## K1 O2 Tm1 (#166)
r²SCAN results
remark: 4f levels left out
calculated band gap: 4.64 eV

## Si1 Y1 (#62)
r²SCAN results
shear modulus G: 71 GPa
Young's modulus: 171 GPa

## B4 Ta3 Ti1 (#25)
r²SCAN results
elongation of the equilibrium morphology: 1.07
degree of flatness of the equilibrium particle shape: 1.04
surface area fraction of the dominant form on the equilibrium crystal shape: 37 %
average surface energy γ_avg of the Wulff particle: 3.505 J/m2
formation energy at a particle size of 5 nm: -0.602 eV atom⁻¹
sphericity (Wulff construction): 0.95

## Cd2 S3 Zn1 (#44), silver substituting for zinc
r2SCAN, against HSE06's band edges results
acceptor level above the VBM: 1.02 eV
min(ET − EV, EC − ET) for the deepest defect level: 1.02 eV

## Ge11 Hf1 N16 (#6)
r2SCANh results
cell volume per atom: 12.6 Å3/atom

## Pb4 Pd1 Rh1 (#97)
PBEsol results
ρ_calc: 12.93 g cm⁻³
energy relative to competing phases: 9 meV/atom
density of states at the Fermi level: 0.55 per eV per atom

## K3 O8 P2 Tb1 (#164)
r²SCAN results
remark: 4f moments left out
net magnetization: 0.00 μB per atom

## LaNi2P2 (I4/mmm)
PBEsol results
ρ_calc: 7.08 g cm⁻³
energy relative to competing phases: 14 meV/atom
density of states at the Fermi level: 0.38 per eV per atom

## (010)-oriented orthorhombic CaZrO3 surface
DD-RSH-CAM, as a correction to r2SCAN results
remark: from the mean of two faces 1.3 eV apart; about 1.2 eV more on a face of like energy
DD-RSH-CAM ionization potential: 7.11 eV
electron affinity (EA) from the DD-RSH-CAM hybrid functional: 0.13 eV

## N5 Ti4 (#87)
r²SCAN results
elongation of the equilibrium morphology: 1.02
degree of flatness of the equilibrium particle shape: 1
surface area fraction of the dominant form on the equilibrium crystal shape: 52 %
average surface energy γ_avg of the Wulff particle: 1.33 J/m2
formation energy at a particle size of 5 nm: -1.606 eV atom⁻¹
sphericity (Wulff construction): 0.85

## (110)-oriented Tc2 Ti1 W1 surface (#225)
r²SCAN results
E_surf: 3.19 J/m2

## A15 Nb3Au
r²SCAN results
remark: the magnetic order is undecided
net magnetization: 0.17 μB per atom